Simulation summary

At the hybrid DFT (HSE06) level, GdTmIn in P63/mmc shows a calculated band gap of 0.0 eV. At the mTASK level, gamma-InSe in R3m (at 3 GPa) shows a calculated band gap of 1.6 eV. In experiments on InSe (γ, R3m) at ambient pressure, the band gap is 1.25 eV (single crystal, 298 K, PL peak energy, exfoliated multilayer flake about 20 nm thick, photoluminescence). According to SG4, CsKSe (cesium potassium selenide) in P4_2/mmc has a lowest optical phonon at the zone centre (negative if imaginary) of 46.66 cm⁻¹, a mean electronic relative permittivity of 3.510 and a long-wavelength refractive index (mean over directions) of 1.873. According to OFR2, HfNbCAl in P6_3mc has a density of states within about 0.2 eV of the Fermi level of 0.304 states/eV per atom. At the DFT (PBEsol) level, AuNiTe2 (gold nickel telluride) in R-3m shows a phonon-limited resistivity at 300 K of 21 μΩ cm. According to DFT (PBEsol), AuIrO2 (gold iridium oxide) in P6_3/mmc (remark: without LO-TO splitting) has a highest zone-center phonon frequency of 642 cm-1. At the HISS level, Sc5Co4Ni in P4/mmm (+2.4% uniaxial strain along [100]) shows a net magnetic moment of 0.2 μB/atom. At the hybrid DFT (HSE06) level, InGaAl2N4 (indium gallium aluminum nitride) in R3m shows a calculated smallest direct gap of 2.212 eV.